Simulation summary

Cl-covered Si(001)-2×1 with rebonded SB steps, reaction SiH4(g) + Cl* → SiH3* + HCl(g) (exchange with a surface group; the two bonds swap partners) at a surface Si atom that is rebonded to a step, 4.73 nm² cell; ωB97M-V//r2SCAN+rVV10 with a CCSD(T) cluster correction (remark: not checked against measurements); adsorption energy before reaction (negative if bound): -0.31 eV; reaction energy (from the separated reactants to the separated products): 0.53 eV; reaction energy (from the separated reactants to the adsorbed products, before desorption): 0.46 eV; desorption energy of the gaseous product: 0.07 eV
α-quartz SiO2(0001) surface with 9.7 F atoms/nm², etch step (*O)2SiF2 + FNO(g) → (*O)SiF3 + *ONO (FNO breaking the Si-O back bond), simulation cell of 1.44 nm²; HSE06-D3(BJ)//r2SCAN+rVV10 (remark: not checked against measurements); adsorption energy before reaction (negative if bound): -0.12 eV; reaction energy (from the separated reactants to the product): 0.40 eV